Calculated properties

| Crystal | Symmetry | System | Theory | Mean atomic volume [Å3/atom] |
|---|---|---|---|---|
| In₄Se₃S | P3m1 | P3m1 order with 0% unlike pairs | PET-MAD-S 1.6+D3(BJ) (machine-learned potential) | 28.4 |
| Sn₂RbKO₃ | R-3m | - | CHGNet 0.3.0 (machine-learned potential) | 24.7 |